Simulation summary

Calculations on the (101̄0) surface plane of MgSc₂N (P6₃/mmc) (11.1 Å film) with DFT (r2SCAN) yield a surface energy σ of 1.5 J m⁻².
Calculations on a neutral vanadium-on-hafnium antisite defect (site 3 of 4) in VHf₄TaC₆ (P1) (36-atom cell, from the pure elements) with hybrid DFT (HSE06) (remark: doubtful: it includes the strain energy of another functional's geometry) yield a formation energy E_f of 2.0 eV.
Calculations on the (1 1 1) surface plane of cubic Ca₂Sn (Fm3̄m) (8.6 Å film) with DFT (r2SCAN) yield a calculated direct band gap of 1.188 eV. Experiment gives bulk Ca2Sn (Pnma) a band gap of 0.9 eV (298 K).
With DFT (r2SCAN), we obtain for the (1 0 0) surface plane of NdSF (P4/nmm) (3.9 Å film) an ionization potential of 6.6 eV.
With DFT (PBEsol), we obtain for InGa₃B₄As₆Sb₂ (P1) a R(589 nm) of 42.19 %, an optical constant n at 589 nm of 4.556, an absorption index k at 589 nm of 0.810, an optical constant n at 193 nm of 1.167 and an absorption index k at 193 nm of 2.712.
With DFT (r2SCAN), we obtain for the (0 1 0) surface plane of WMoIrAg (Pmm2) (15.7 Å film) a mean nearest-neighbour distance of 2.672 angstrom, a z_max − z_min of the slab's atomic positions of 13.85 angstrom and a shortest interatomic distance d_min of 2.549 angstrom.
Calculations on Ti₃Ta₂C₄ (C2/m) with r2SCAN-L yield a density of electronic states g(E) within roughly 0.4 eV on either side of the Fermi level of 0.338 states/eV per atom.
Calculations on the (1 0 0) surface plane of SnTe₃ (P4/nmm) (8.8 Å film) with MS-PBEl (remark: doubtful: it includes the strain energy of another functional's geometry) yield a surface energy σ of 0.2 J m⁻².
With DFT (PBEsol), we obtain for BaPtAuBi2 (P21/m) a K0 of 73 GPa.
Calculations on a neutral vacancy on the yttrium sublattice (V_Y) in La₃Y₂Sn₃ (P6₃/mcm) (32-atom cell, from the pure elements) with hybrid DFT (HSE06) (remark: doubtful: it includes the strain energy of another functional's geometry) yield a formation energy E_f of 2.0 eV.
Calculations on TlHgInBrCl₅ (P1) with DFT (PBEsol) yield a mean electronic dielectric constant ε∞ of 3.834 and a zero-frequency electronic refractive index (directional average) of 1.958.
Calculations on Fe₂GaSi (P4/mmm) with DFT (r2SCAN) yield a density of electronic states g(E) within roughly 0.4 eV on either side of the Fermi level of 0.767 states/eV per atom and a largest local magnetic moment (spin contribution) of 0.111 μ_B.
With DFT (PBEsol), we obtain for the (1 1 0) surface plane of TiW₃ (Fm3̄m) (4.4 Å film) a surface energy σ of 3.1 J m⁻².
With DFT (PBEsol), we obtain for ZrTiTe₃ (P2₁/m) a density of electronic states g(E) within roughly 0.4 eV on either side of the Fermi level of 0.689 states/eV per atom.
Calculations on the (010) surface of CaPtAl (Pbcm) (7.5 Å film) with rev-vdW-DF2 yield an E_vac − EF of 3.5 eV.
With DFT-LDA, we obtain for a neutral vacancy on the antimony sublattice (V_Sb) in GaAlNSb (Cc) (40-atom cell, from the pure elements) (remark: doubtful: it includes the strain energy of another functional's geometry) a formation energy E_f of 2.4 eV.
Calculations on the (101̄0) surface plane of Mg₂MnPd₃ (P3̄m1) (11.4 Å film) with hybrid DFT (HSE06) (remark: not the ground state) yield a density of electronic states g(E) within roughly 0.2 eV on either side of the Fermi level of 0.296 states/eV per atom.
With PET-OMat-S+D3(BJ) (machine-learned potential), we obtain for MgCdHg2Te4 (R3m) a shear modulus (VRH average) of 11.92 GPa, an E_VRH of 32.43 GPa, an elastic stiffness c11 of 59.77 GPa, an elastic stiffness c12 of 31.34 GPa, an elastic stiffness c13 of 26.62 GPa and an elastic stiffness c33 of 60.85 GPa.
With HISS, we obtain for the (1 0 0) surface plane of Pd₆Cu₂Ge (C2/m) (8.0 Å film) (remark: doubtful: it includes the strain energy of another functional's geometry) a surface energy σ of 1.4 J m⁻².
With BEEF-vdW, we obtain for the (0 0 1) surface plane of NbW₆Mo₅ (Immm) (13.4 Å film) an E_vac − EF of 4.8 eV.
With DFT (PBEsol), we obtain for rhenium substituting for niobium (Re_Nb) (7-fold site) in Nb₅Se₄ (I4/m) (1 in 15) a substitutional energy of 2.3 eV.
With DFT (PBEsol), we obtain for indium substituting for tin (In_Sn) in CaCuSn (Pnma) (1 in 8) a substitutional energy of 0.5 eV.
Calculations on the (101̄1) surface plane of YTi₆Sn₄ (R3̄m) (14.5 Å film) with hybrid DFT (HSE06) (remark: doubtful: it includes the strain energy of another functional's geometry) yield a surface energy σ of 1.7 J m⁻².
With M06-HF, we obtain for chalcopyrite AgAlS₂ a calculated electronic band gap of 8.2 eV. In the lab, it shows a band gap of 3.13 eV (chalcopyrite).
Calculations on NiAg₂Cu₅ (R3m) with N12 (remark: doubtful: it includes the strain energy of another functional's geometry) yield a heat of formation of 0.1 eV/atom.
With DFT (PBEsol), we obtain for Mg3LaY2Ir3 (Amm2) a K0 of 96 GPa.
With DFT (r2SCAN), we obtain for a neutral ruthenium-on-titanium antisite defect (Ru_Ti) in Ti₂Ru₃IrAl₂ (P4/mmm) (32-atom cell, from the pure elements) a formation energy E_f of 2.7 eV.
With MS-B86bl, we obtain for a thin film exposing the (101̄0) face of SrPtZn (about 12 Å thick (on the ordered crystal's own axes)) an E_vac − EF of 2.1 eV.
With vdW-DF3-opt1, we obtain for tungsten substituting for zirconium (W_Zr) in ZrPt₆Sn (P4/mmm) (1 in 4) (remark: doubtful: it includes the strain energy of another functional's geometry) a substitutional energy of 3.9 eV.
Calculations on Te substituting for Se in GaPSe4 (P-42c) (1 in 32) with PET-OMat-S+D3(BJ) (machine-learned potential) yield a substitutional energy of 0.4 eV.
With PET-OMat-S (machine-learned potential), we obtain for VRu₄Ge₃ (I4/mmm) a min. optical phonon freq. at Γ (imag. as negative) of 105.8 cm-1.
With hybrid DFT (HSE06), we obtain for germanium substituting for carbon (Ge_C) in LaCo₃CuC (P6/mmm) (1 in 6) a density of electronic states g(E) within roughly 0.4 eV on either side of the Fermi level of 0.380 states/eV per atom.